Calculated properties

We ran ωB97M-V//ωB97X-D3(BJ) on gaseous Si2H3⁻ (anion of: disilenyl radical) and found that its ground-state 2S + 1 value is 1.

We ran RPBE//rev-vdW-DF2 on CCHCHCHC(C)O adsorbed on Ir(211) (remark: the same calculation in rev-vdW-DF2 missed its lab check) and found that its E_form (ref. CH4(g), H2O(g), H2(g)) is 8.30 eV.